Calculated properties

binary-encounter-Bethe (BEB) theory on G0W0 levels//ωB97X-D3(BJ) run on gaseous B(CF3)Cl2, name: dichloro(trifluoromethyl)borane (remark: not checked against measurements) finished: total electron-impact ionization cross section at 200 eV = 10.5 Å², total electron-impact ionization cross section at 500 eV = 6.56 Å², total electron-impact ionization cross section at 1000 eV = 4.08 Å²